Computed values

1. CrAu3 [I4/mmm]: r2SCAN longitudinal wave velocity of the polycrystalline aggregate 3.545 km/s, isotropic aggregate V_S 1.633 km/s, θ_D from the mean sound velocity 213.3 K